crystal	method	shortest bond from adsorbate Al to surface Ti [Å]	shortest bond from adsorbate Al to surface Al [Å]	shortest bond from adsorbate Cl to surface Al [Å]	shortest bond from adsorbate F to surface Al [Å]	longest Al-Cl bond length within the adsorbate [Å]	Al-F bond length within the adsorbate [Å]
AlCl2F adsorbate on Al3Ti(110), Al-terminated	rev-vdW-DF2	2.74	2.80	2.41	1.88	2.33	1.86